Computed values

We ran HSE on a pair made of a N vacancy and Sc substituting for Ga (V_N–Sc_Ga) in wurtzite GaN [P6₃mc] (charge -1, spin 1, about Cs symmetry, nucleus: N with 4 Ga at 1.94 to 1.99 Å, 4.33 Å from the atom with the most spin, mean of 2 alike) (remark: the ground state is unsure) and found that its principal ¹⁴N hyperfine value (smallest in size) is 6.73 MHz, its principal ¹⁴N hyperfine value (middle in size) is 6.77 MHz, its principal ¹⁴N hyperfine value (largest in size) is 9.37 MHz and its core-polarization part of the isotropic ¹⁴N hyperfine coupling is -0.65 MHz.

We ran HSE on Co substituting for Al (Co_Al) in 2H-AlN (charge +1, spin 5/2, about C3v symmetry, nucleus: N with 4 Al at 1.89 Å, 4.74 Å from the atom with the most spin, mean of 9 alike) and found that its principal ¹⁴N hyperfine value (smallest in size) is 0.08 MHz, its principal ¹⁴N hyperfine value (middle in size) is 0.08 MHz, its principal ¹⁴N hyperfine value (largest in size) is 0.68 MHz and its core-polarization part of the isotropic ¹⁴N hyperfine coupling is -0.14 MHz.